compound  space group  observed  theory  shear modulus [GPa]  Young's modulus [GPa]
Th₂CN  R3̄m  -  PBEsol  86  220
ErTl₇  Fm3̄m  -  r2SCAN+rVV10  14  37
CeCu₄Al₈  I4/mmm  -  r2SCAN+rVV10  72  179
CsCl-type SrO  -  SrO (Fm-3m): shear modulus 58.1 GPa (298 K), Young's modulus 146.9 GPa (240 K, Hill average of single-crystal elastic constants)  r2SCAN+rVV10  38  102
ZrTe₃  P2₁/m  -  r2SCAN+rVV10  19  48
Sr₂Al₂O₅  Ima2  -  r2SCAN  64  166
Ba₃WN₄  Pbca  -  r2SCAN  21  56
NiB₄  R3̄m  -  r2SCAN+rVV10  173  425
Gd₂ZrO₅  Cmcm  -  r2SCAN  44  120
Y₃ZnC₃  Pmma  -  r2SCAN+rVV10  52  128
CaPtCu₄  P6̄m2  -  r2SCAN  49  130
Ti₆Ge₅  Ibam  -  PBEsol  94  230
Zn₂AsN₃  Cmc2₁  -  r2SCAN  88  226
Y7InMo8F48  R-3  -  r2SCAN+U  15  27
NaCaPt₂Ge  C2  -  r2SCAN  37  94
Hf₂TiN₃  I4/mmm  -  r2SCAN  170  422